DFT results

Calculations on an adsorbed Cu monomer on fully Cl-capped Si(111) (one Cl per topmost Si) with r²SCAN+rVV10 (remark: this method missed its lab check on metal adatoms) yield an adsorption energy from the free atom (negative if bound) of -2.108 eV. Calculations on an isolated Ru adatom on Mo(110) whose top layer contains Zr at a fraction of 1/4 with r²SCAN+rVV10 (remark: this method missed its lab check on metal adatoms; the added element's arrangement is assumed) yield an adsorption energy from the free atom (negative if bound) of -6.309 eV. Calculations on an isolated Mo adatom on a pseudomorphic Ir monolayer on Ru(0001) with RPBE (remark: the same calculation in r2SCAN+rVV10 missed its lab check on metal adatoms; the added element's arrangement is assumed) yield an adsorption energy from the free atom (negative if bound) of -4.583 eV. Calculations on a single Cu adatom on one layer of pseudomorphic Ta on W(110) with PBEsol (remark: the same calculation in r2SCAN+rVV10 missed its lab check on metal adatoms; the added element's arrangement is assumed) yield an adsorption energy from the free atom (negative if bound) of -3.939 eV. Calculations on a Cu self-adatom on Cu(111) with 25 at.% Ta in the outermost layer with r²SCAN+rVV10 (remark: this method missed its lab check on metal adatoms; the added element's arrangement is assumed) yield an adsorption energy from the free atom (negative if bound) of -3.375 eV. Calculations on C_1 on Pd(111) with RPBE (remark: not checked against measurements; the program warned about an electronic state; the slab's magnetism may be an artefact) yield an adsorption energy from the free atom (negative if bound) of -6.661 eV. Calculations on an isolated Cu adatom on Co(0001) whose top layer contains Bi at a fraction of 1/4 with r²SCAN+rVV10 (remark: this method missed its lab check on metal adatoms; the adatom is metastable, as it's lower once it enters or rearranges the surface; the added element's arrangement is assumed) yield an adsorption energy from the free atom (negative if bound) of -3.020 eV. With PBEsol, we obtain for isolated Cu_ad on Rh(111) (biaxial tension, ε = 1.5%) (remark: the same calculation in r2SCAN+rVV10 missed its lab check on metal adatoms) an adsorption energy from the free atom (negative if bound) of -3.447 eV. With rev-vdW-DF2, we obtain for a single Al adatom on θ-TaN(0001), with a full layer of NH in the places of the next N (remark: the same calculation in r2SCAN+rVV10 missed its lab check on metal adatoms; an idealized termination) an adsorption energy from the free atom (negative if bound) of -3.500 eV. With RPBE, we obtain for a single Ir adatom on bare TiC(100) (remark: the same calculation in r2SCAN+rVV10 missed its lab check on metal adatoms) an adsorption energy from the free atom (negative if bound) of -4.374 eV. Calculations on a single Zn adatom on bare Ti-terminated TiN(111) with RPBE (remark: the same calculation in r2SCAN+rVV10 missed its lab check on metal adatoms; the slab's magnetism may be an artefact) yield an adsorption energy from the free atom (negative if bound) of -1.209 eV. With PBEsol, we obtain for O_1 on Ir(111) (remark: not checked against measurements) an adsorption energy from the free atom (negative if bound) of -5.261 eV.